Simulation summary

Compound  Symmetry  Case  Method  Result
K2SrSiO4  I-42m  -  r2SCAN  ΔE_f -2.55 eV atom⁻¹
Cd3PBrI2  #6  -  r2SCAN  lowest zone-center optical phonon frequency (negative if imaginary) 23.70 1/cm; average electronic part of the relative permittivity 4.829; long-wavelength index of refraction (isotropic average) 2.197
La2CuSiAl6  #99  -  PET-OMat-S (machine-learned potential)  volume 20.0 Å³/atom
Al2Co6ZrY3  #160  -  r2SCAN  volume 15.4 Å³/atom
NiHf4Si  #97  -  MS-PBEl  mean density of states in a window of roughly ±0.2 eV centred on E_F 1.099 states/eV per atom
LiFeI4  I-4  -  PBEsol  calculated E_gap 0.72 eV
K3RbIn2Sb2  Pm  -  r2SCAN  ΔE_f -0.46 eV atom⁻¹
CuAg4  #71  -  HSE06  ΔE_f 0.05 eV atom⁻¹
NbAu2  I4/mmm  -  BLYP  mean density of states in a window of roughly ±0.2 eV centred on E_F 0.917 states/eV per atom; average Fermi velocity 3.040 10⁵ m/s
Y2GeSi2  #71  -  PET-MAD-S 1.6 (machine-learned potential)  volume 21.0 Å³/atom
LaLuO3  Pnma  +2% uniaxial strain along [100], other dimensions held  PET-OMat-S (machine-learned potential)  energy relative to the unstrained structure 4.559 meV per atom; applied uniaxial stress (σ > 0 for tension) 4.920 GPa
SnSr6GeNF  #216  -  SG4  volume 27.1 Å³/atom